First-principles data

SnGe3Se2S2 [Pm], +1.5% biaxial strain in the (001) plane
functional: GLLB-SC
calculated energy band gap: 1.77 eV

cubic Al2PdAg [Fm-3m, no. 225], on the lattice of LiPdAl2
functional: DFT (PBE)
calculated energy band gap: 0.00 eV